* SiCl$_2$ adsorbed on CO-precovered Rh(111) with 7.9 CO per nm², 1.01 nm² cell: rev-vdW-DF2 shortest Cl–Rh bond length between adsorbate and surface 2.57 Å, shortest Si–Rh bond length between adsorbate and surface 2.28 Å, longest Cl–Si bond in the adsorbed species 2.13 Å